Calculated properties

compound & space group & method & lattice parameter along the a axis [Å] & lattice constant b [Å] & length of lattice vector c [Å] \\
\hline
LiCrTiO4 & Imma & PBE+U & 5.959 & 5.968 & 8.405 \\